DFT results

Q: What does PBE0-D3(BJ) give for gaseous SbPh3?
A: The dipole moment is 1.03 D, the HOMO level is -6.47 eV, the calculated energy difference between the LUMO and the HOMO is 5.74 eV, the E_ZPE is 714.3 kJ/mol, the standard molar entropy S°_m(298 K) is 547 J/(mol K) and the harmonic frequency of the mode with the highest IR intensity is 721 1/cm.

Q: What does scalar-relativistic r2SCAN give for an isolated pair of neutral Al and Bi atoms (lowest electronic state found, positive if the Bi end is positive)?
A: The electric dipole moment μ(r = 2 Å) is -1.93 D, the electric dipole moment μ(r = 2.2 Å) is -0.77 D and the electric dipole moment μ(r = 2.4 Å) is -1.06 D.

Task: estimate the ωB97M-V without VV10//ωB97X-D3(BJ) result for gaseous GaCl(AsH3) (name: (arsine)chlorogallium).
Answer: dipole moment 2.68 D

Task: estimate the ωB97M-V without VV10//ωB97X-D3(BJ) result for gaseous SiH3(NHtBu) (name: (tert-butylamino)silane).
Answer: dipole moment 1.36 D

Q: What does ωB97X-D3(BJ) give for gaseous RuO(C6H6)?
A: The dipole moment is 5.50 D.

Q: What does scalar-relativistic r2SCAN give for an isolated pair of neutral O and F atoms (lowest electronic state found, positive if the F end is positive)?
A: The electric dipole moment μ(r = 0.8 Å) is 1.86 D, the electric dipole moment μ(r = 0.9 Å) is 1.46 D, the electric dipole moment μ(r = 1 Å) is 1.16 D, the electric dipole moment μ(r = 1.1 Å) is 0.85 D and the electric dipole moment μ(r = 1.2 Å) is 0.53 D.

Q: What does rev-vdW-DF2 give for gaseous Co(C15H26P)(CO) (C15H26P has SMILES CCP(CC)CC[c-]1c(C)c(C)c(C)c1C) (from the crystal with space group P212121, 4 formula units per primitive cell)?
A: The dipole moment is 3.84 D, the mean Co-C bond length is 2.011 Å and the mean Co-P bond length is 2.100 Å.

Q: What does scalar-relativistic r2SCAN give for an isolated pair of neutral Nb and Mo atoms (lowest electronic state found, positive if the Mo end is positive)?
A: The electric dipole moment μ(r = 0.7 Å) is -0.99 D, the electric dipole moment μ(r = 0.8 Å) is -0.47 D, the electric dipole moment μ(r = 0.9 Å) is -0.45 D, the electric dipole moment μ(r = 1 Å) is -0.64 D, the electric dipole moment μ(r = 1.1 Å) is -0.80 D and the electric dipole moment μ(r = 1.2 Å) is -0.83 D.

Q: What does scalar-relativistic r2SCAN give for an isolated pair of neutral Kr and La atoms (lowest electronic state found, positive if the La end is positive)?
A: The electric dipole moment μ(r = 0.35 Å) is -2.33 D, the electric dipole moment μ(r = 0.4 Å) is -0.23 D, the electric dipole moment μ(r = 0.45 Å) is 0.15 D, the electric dipole moment μ(r = 0.5 Å) is -0.38 D, the electric dipole moment μ(r = 0.6 Å) is -0.30 D and the electric dipole moment μ(r = 0.7 Å) is -0.29 D.

Q: What does ωB97M-V without VV10//ωB97X-D3(BJ) give for gaseous LaCp3 (name: tris(cyclopentadienyl)lanthanum)?
A: The dipole moment is 0.00 D.

Q: What does scalar-relativistic r2SCAN give for a neutral Cl atom interacting with a neutral Tl atom in vacuum (most stable electronic state found, plus sign indicates excess positive charge on the Tl side)?
A: The electric dipole moment μ(r = 0.7 Å) is 0.30 D, the electric dipole moment μ(r = 0.8 Å) is 1.70 D, the electric dipole moment μ(r = 0.9 Å) is 1.18 D, the electric dipole moment μ(r = 1 Å) is 0.34 D, the electric dipole moment μ(r = 1.1 Å) is -0.44 D and the electric dipole moment μ(r = 1.2 Å) is -1.06 D.

Task: estimate the scalar-relativistic r2SCAN result for an isolated pair of neutral B and V atoms (lowest electronic state found, positive if the V end is positive).
Answer: electric dipole moment μ(r = 0.1 Å) 1.85 D, electric dipole moment μ(r = 0.125 Å) 3.20 D, electric dipole moment μ(r = 0.15 Å) 3.15 D, electric dipole moment μ(r = 0.2 Å) 2.90 D, electric dipole moment μ(r = 0.25 Å) 2.61 D and electric dipole moment μ(r = 0.3 Å) 2.34 D